Computed values

| compound | space group | method | formation energy [eV/atom] |
|---|---|---|---|
| Fe5Al3 | I4/mmm | r2SCAN meta-GGA | -0.1 |
| orthorhombic CdCrO3 (cadmium chromium oxide) | #62 | r²SCAN+U | -1.7 |
| trigonal TlAgPb2F6 (thallium silver lead fluoride) | #164 | GGA-PBEsol | -1.8 |
| triclinic TiTcS2Br2 | #2 | r²SCAN+rVV10 | -1.1 |
| hexagonal Ta5Ir2B13 (tantalum iridium boride) | #187 | GGA-PBE | -0.5 |
| V3Mn4Sb | Im-3m | r2SCAN meta-GGA | -0.2 |
| U2Mo3Ge4 | P21/c | r2SCAN meta-GGA | -0.3 |
| orthorhombic Li-Y-Al compound Li4Y3Al7 | #71 | GGA-PBE | -0.3 |
| orthorhombic Rb2PdS2 (rubidium palladium sulfide) | #71 | optB86b-vdW | -1.0 |
| monoclinic Sc4I3Cl3 | #8 | r²SCAN+rVV10 | -1.6 |
| hexagonal NaSbSe2 | #194 | r²SCAN+rVV10 | -0.7 |
| monoclinic B3Se2S3I | #11 | r²SCAN+rVV10 | -0.3 |